Computed values

- Rb3AuPb4 (Pmmn), (100) surface, ending in Pb over Rb3AuPb2, from the bulk band edges: DFT-HSE06 VBM depth below vacuum 3.40 eV
- CdAg2SiSeS3(110) (Cm), terminated by a half-occupied layer of Cd over Se, from the bulk band edges: DFT-HSE06 VBM depth below vacuum 5.71 eV
- NiNa3H5(111) (Cmcm), terminated by Na over Na, from the bulk band edges: DFT-r2SCAN VBM depth below vacuum 2.24 eV
- Al2Ag2Te3S(110) (C2), terminated by Ag over Te, from the bulk band edges: DFT-HSE06 VBM depth below vacuum 5.70 eV
- Ag2SiS3 (Cc), (010) surface, ending in S over SiS, from the bulk band edges: DFT-r2SCAN VBM depth below vacuum 5.76 eV
- ZnBa2Ge2OS6(201) (P-421m), terminated by S over S, S and Ge, from the bulk band edges: DFT-r2SCAN VBM depth below vacuum 6.47 eV
- Ta2Sm2O7Cl2(001) (C2/m), terminated by O over SmO2, from the bulk band edges: DFT-HSE06 (remark: 4f levels left out) VBM depth below vacuum 7.70 eV
- InBiS3(100) (P21/m), terminated by S over InS, from the bulk band edges: DFT-HSE06 VBM depth below vacuum 6.50 eV